Computed values

- vacant O site near the amorphous HfO₂/monolayer WS₂ interface, 3-coordinated site (all Hf) in amorphous HfO₂, 3.2 Å away from interface 1: HISS (remark: one site in one model; a lower structure may be missing; the same calculation in HSE06 missed its lab check) transition level above valence band of monolayer WS2 (+2/+1) 1.76 eV